Computed values

tetragonal WSi2 (I4/mmm), single-crystalline, (110) top surface, I ∥ [1-11], specularity parameter p = 0 at all surfaces | r2SCAN + a Boltzmann size-effect model (remark: not checked against measurements; its bulk resistivity comes from a calculation that missed its lab check) | 295 K resistivity of a square nanowire, 5 nm × 5 nm cross-section: 113 μΩ cm | 295 K resistivity of a square nanowire, 10 nm × 10 nm cross-section: 61.0 μΩ cm | 295 K resistivity of a square nanowire, 20 nm × 20 nm cross-section: 34.8 μΩ cm
NiAs-type CuSn, single-crystalline, (11-20) top surface, I ∥ [0001], specularity parameter p = 0 at all surfaces | r2SCAN + a Boltzmann size-effect model (remark: not checked against measurements; its bulk resistivity comes from a calculation that missed its lab check) | 295 K resistivity of a square nanowire, 5 nm × 5 nm cross-section: 27.6 μΩ cm | 295 K resistivity of a square nanowire, 10 nm × 10 nm cross-section: 17.8 μΩ cm | 295 K resistivity of a square nanowire, 20 nm × 20 nm cross-section: 12.4 μΩ cm
In (I4/mmm), (101) top surface, current in that plane and perpendicular to [010], single crystal with fully diffuse surfaces | r2SCAN + a Boltzmann size-effect model (remark: not checked against measurements) | 295 K resistivity of a square nanowire, 5 nm × 5 nm cross-section: 24.2 μΩ cm | 295 K resistivity of a square nanowire, 10 nm × 10 nm cross-section: 16.9 μΩ cm | 295 K resistivity of a square nanowire, 20 nm × 20 nm cross-section: 13.2 μΩ cm
HfCo2Si2 (I4/mmm), (100) top surface, current along [010], single crystal with fully diffuse surfaces | r2SCAN + a Boltzmann size-effect model (remark: not checked against measurements; its bulk resistivity comes from a calculation that missed its lab check) | 295 K resistivity of a square nanowire, 5 nm × 5 nm cross-section: 54.6 μΩ cm | 295 K resistivity of a square nanowire, 10 nm × 10 nm cross-section: 36.7 μΩ cm | 295 K resistivity of a square nanowire, 20 nm × 20 nm cross-section: 27.1 μΩ cm
Hf1 Mo2 (Fd-3m), monocrystalline, zero surface specularity, mean over crystallographic orientations | r2SCAN + a Boltzmann size-effect model (remark: not checked against measurements; its bulk resistivity comes from a calculation that missed its lab check) | 295 K resistivity of a square nanowire, 5 nm × 5 nm cross-section: 35.7 μΩ cm | 295 K resistivity of a square nanowire, 10 nm × 10 nm cross-section: 23.7 μΩ cm | 295 K resistivity of a square nanowire, 20 nm × 20 nm cross-section: 17.6 μΩ cm | 295 K resistivity of a square nanowire, 50 nm × 50 nm cross-section: 14.1 μΩ cm
La1 Os2 Si2 (I4/mmm), monocrystalline, zero surface specularity, mean over crystallographic orientations | RPBE + a Boltzmann size-effect model (remark: not checked against measurements; its bulk resistivity comes from a calculation that missed its lab check) | 295 K resistivity of a square nanowire, 5 nm × 5 nm cross-section: 56.2 μΩ cm | 295 K resistivity of a square nanowire, 10 nm × 10 nm cross-section: 38.6 μΩ cm | 295 K resistivity of a square nanowire, 20 nm × 20 nm cross-section: 29.8 μΩ cm | 295 K resistivity of a square nanowire, 50 nm × 50 nm cross-section: 24.9 μΩ cm
half-Heusler NiZnSb, single-crystalline, (001) top surface, I ∥ [110], specularity parameter p = 0 at all surfaces | r2SCAN + a Boltzmann size-effect model (remark: not checked against measurements; its bulk resistivity comes from a calculation that missed its lab check) | 295 K resistivity of a square nanowire, 5 nm × 5 nm cross-section: 29.0 μΩ cm | 295 K resistivity of a square nanowire, 10 nm × 10 nm cross-section: 18.0 μΩ cm | 295 K resistivity of a square nanowire, 20 nm × 20 nm cross-section: 12.5 μΩ cm
LiPd2Sn (Fm-3m), (001) top surface, current in that plane and perpendicular to [110], single crystal with fully diffuse surfaces | r2SCAN + a Boltzmann size-effect model (remark: not checked against measurements; its bulk resistivity comes from a calculation that missed its lab check; the phonons aren't converged; the lattice has imaginary phonons at 295 K in one or more functionals) | 295 K resistivity of a square nanowire, 5 nm × 5 nm cross-section: 27.0 μΩ cm | 295 K resistivity of a square nanowire, 10 nm × 10 nm cross-section: 18.1 μΩ cm | 295 K resistivity of a square nanowire, 20 nm × 20 nm cross-section: 13.5 μΩ cm
AuCu3-type ScGa3, J ⟂ [10-1] within the (111) surface plane, single crystal, Fuchs-Sondheimer-type diffuse surfaces with p = 0 | r2SCAN + a Boltzmann size-effect model (remark: not checked against measurements; its bulk resistivity comes from a calculation that missed its lab check) | 295 K resistivity of a square nanowire, 5 nm × 5 nm cross-section: 30.9 μΩ cm | 295 K resistivity of a square nanowire, 10 nm × 10 nm cross-section: 21.5 μΩ cm | 295 K resistivity of a square nanowire, 20 nm × 20 nm cross-section: 16.8 μΩ cm
LiRhGa2 (Fm-3m), (110) top surface, current along [1-10], single crystal with fully diffuse surfaces | r2SCAN + a Boltzmann size-effect model (remark: not checked against measurements; its bulk resistivity comes from a calculation that missed its lab check) | 295 K resistivity of a square nanowire, 5 nm × 5 nm cross-section: 32.6 μΩ cm | 295 K resistivity of a square nanowire, 10 nm × 10 nm cross-section: 24.0 μΩ cm | 295 K resistivity of a square nanowire, 20 nm × 20 nm cross-section: 20.0 μΩ cm
Zr3Al (Pm-3m), averaged over orientations, single crystal with fully diffuse surfaces | r2SCAN + spin-orbit coupling + a Boltzmann size-effect model (remark: not checked against measurements; its bulk resistivity comes from a calculation that missed its lab check) | 295 K resistivity of a square nanowire, 5 nm × 5 nm cross-section: 63.9 μΩ cm | 295 K resistivity of a square nanowire, 10 nm × 10 nm cross-section: 49.3 μΩ cm | 295 K resistivity of a square nanowire, 20 nm × 20 nm cross-section: 42.3 μΩ cm | 295 K resistivity of a square nanowire, 50 nm × 50 nm cross-section: 38.5 μΩ cm
Al1 C2 Ta3 (P6_3/mmc), single-crystalline, (0001) top surface, I ∥ [11-20], specularity parameter p = 0 at all surfaces | r2SCAN + a Boltzmann size-effect model (remark: not checked against measurements; its bulk resistivity comes from a calculation that missed its lab check) | 295 K resistivity of a square nanowire, 5 nm × 5 nm cross-section: 142 μΩ cm | 295 K resistivity of a square nanowire, 10 nm × 10 nm cross-section: 84.7 μΩ cm | 295 K resistivity of a square nanowire, 20 nm × 20 nm cross-section: 54.7 μΩ cm
Ge2 Ni3 Sr1 (P6_3/mmc), J ⟂ [-12-10] within the (10-10) surface plane, single crystal, Fuchs-Sondheimer-type diffuse surfaces with p = 0 | r2SCAN + a Boltzmann size-effect model (remark: not checked against measurements; its bulk resistivity comes from a calculation that missed its lab check) | 295 K resistivity of a square nanowire, 5 nm × 5 nm cross-section: 627 μΩ cm | 295 K resistivity of a square nanowire, 10 nm × 10 nm cross-section: 406 μΩ cm | 295 K resistivity of a square nanowire, 20 nm × 20 nm cross-section: 294 μΩ cm
V2AlC MAX phase (P6_3/mmc), single-crystalline, (11-20) top surface, I ∥ [1-100], specularity parameter p = 0 at all surfaces | r2SCAN + a Boltzmann size-effect model (remark: not checked against measurements; its bulk resistivity comes from a calculation that missed its lab check) | 295 K resistivity of a square nanowire, 5 nm × 5 nm cross-section: 28.1 μΩ cm | 295 K resistivity of a square nanowire, 10 nm × 10 nm cross-section: 21.0 μΩ cm | 295 K resistivity of a square nanowire, 20 nm × 20 nm cross-section: 17.3 μΩ cm
Al5W (P6322), (10-10) top surface, current along [-12-10], single crystal with fully diffuse surfaces | r2SCAN + a Boltzmann size-effect model (remark: not checked against measurements; its bulk resistivity comes from a calculation that missed its lab check) | 295 K resistivity of a square nanowire, 5 nm × 5 nm cross-section: 48.8 μΩ cm | 295 K resistivity of a square nanowire, 10 nm × 10 nm cross-section: 29.9 μΩ cm | 295 K resistivity of a square nanowire, 20 nm × 20 nm cross-section: 20.0 μΩ cm
Mg (Im-3m), (001) top surface, current in that plane and perpendicular to [100], single crystal with fully diffuse surfaces | r2SCAN + a Boltzmann size-effect model (remark: not checked against measurements; the phonons aren't converged; the lattice has imaginary phonons at 295 K in one or more functionals) | 295 K resistivity of a square nanowire, 5 nm × 5 nm cross-section: 21.6 μΩ cm | 295 K resistivity of a square nanowire, 10 nm × 10 nm cross-section: 14.4 μΩ cm | 295 K resistivity of a square nanowire, 20 nm × 20 nm cross-section: 10.4 μΩ cm
Al1 Lu1 Pd1 (P-62m), single-crystalline, (0001) top surface, I ∥ [11-20], specularity parameter p = 0 at all surfaces | PBEsol + a Boltzmann size-effect model (remark: not checked against measurements; its bulk resistivity comes from a calculation that missed its lab check; the lattice has imaginary phonons at 295 K in one or more functionals) | 295 K resistivity of a square nanowire, 5 nm × 5 nm cross-section: 68.7 μΩ cm | 295 K resistivity of a square nanowire, 10 nm × 10 nm cross-section: 53.7 μΩ cm | 295 K resistivity of a square nanowire, 20 nm × 20 nm cross-section: 46.0 μΩ cm
fcc Ca (Fm-3m), averaged over orientations, single crystal with fully diffuse surfaces | PBEsol + a Boltzmann size-effect model (remark: not checked against measurements) | 295 K resistivity of a square nanowire, 5 nm × 5 nm cross-section: 34.6 μΩ cm | 295 K resistivity of a square nanowire, 10 nm × 10 nm cross-section: 22.3 μΩ cm | 295 K resistivity of a square nanowire, 20 nm × 20 nm cross-section: 16.0 μΩ cm | 295 K resistivity of a square nanowire, 50 nm × 50 nm cross-section: 12.2 μΩ cm
Au1 In1 Li2 (F-43m), J ⟂ [10-1] within the (111) surface plane, single crystal, Fuchs-Sondheimer-type diffuse surfaces with p = 0 | r2SCAN + a Boltzmann size-effect model (remark: not checked against measurements; its bulk resistivity comes from a calculation that missed its lab check) | 295 K resistivity of a square nanowire, 5 nm × 5 nm cross-section: 27.5 μΩ cm | 295 K resistivity of a square nanowire, 10 nm × 10 nm cross-section: 18.1 μΩ cm | 295 K resistivity of a square nanowire, 20 nm × 20 nm cross-section: 13.3 μΩ cm
Ca2 Mg1 Pd2 (Immm), J ⟂ [100] within the (010) surface plane, single crystal, Fuchs-Sondheimer-type diffuse surfaces with p = 0 | r2SCAN + a Boltzmann size-effect model (remark: not checked against measurements; its bulk resistivity comes from a calculation that missed its lab check) | 295 K resistivity of a square nanowire, 5 nm × 5 nm cross-section: 31.0 μΩ cm | 295 K resistivity of a square nanowire, 10 nm × 10 nm cross-section: 20.3 μΩ cm | 295 K resistivity of a square nanowire, 20 nm × 20 nm cross-section: 14.5 μΩ cm
CuAu-type LiBi, single-crystalline, (111) top surface, I ∥ [1-10], specularity parameter p = 0 at all surfaces | r2SCAN + a Boltzmann size-effect model (remark: not checked against measurements; its bulk resistivity comes from a calculation that missed its lab check) | 295 K resistivity of a square nanowire, 5 nm × 5 nm cross-section: 30.4 μΩ cm | 295 K resistivity of a square nanowire, 10 nm × 10 nm cross-section: 19.5 μΩ cm | 295 K resistivity of a square nanowire, 20 nm × 20 nm cross-section: 14.3 μΩ cm
LiPt7 (Fm-3m), averaged over orientations, single crystal with fully diffuse surfaces | RPBE + a Boltzmann size-effect model (remark: not checked against measurements; its bulk resistivity comes from a calculation that missed its lab check) | 295 K resistivity of a square nanowire, 5 nm × 5 nm cross-section: 23.0 μΩ cm | 295 K resistivity of a square nanowire, 10 nm × 10 nm cross-section: 17.2 μΩ cm | 295 K resistivity of a square nanowire, 20 nm × 20 nm cross-section: 14.3 μΩ cm | 295 K resistivity of a square nanowire, 50 nm × 50 nm cross-section: 12.6 μΩ cm
Cu3Au-type TaIr3, J ⟂ [001] within the (110) surface plane, single crystal, Fuchs-Sondheimer-type diffuse surfaces with p = 0 | r2SCAN + a Boltzmann size-effect model (remark: not checked against measurements; its bulk resistivity comes from a calculation that missed its lab check) | 295 K resistivity of a square nanowire, 5 nm × 5 nm cross-section: 35.7 μΩ cm | 295 K resistivity of a square nanowire, 10 nm × 10 nm cross-section: 21.9 μΩ cm | 295 K resistivity of a square nanowire, 20 nm × 20 nm cross-section: 14.8 μΩ cm
fluorite-type AuAl2, single-crystalline, (111) top surface, I ∥ [10-1], specularity parameter p = 0 at all surfaces | r2SCAN + a Boltzmann size-effect model (remark: not checked against measurements; its bulk resistivity comes from a calculation that missed its lab check) | 295 K resistivity of a square nanowire, 5 nm × 5 nm cross-section: 28.7 μΩ cm | 295 K resistivity of a square nanowire, 10 nm × 10 nm cross-section: 17.2 μΩ cm | 295 K resistivity of a square nanowire, 20 nm × 20 nm cross-section: 11.3 μΩ cm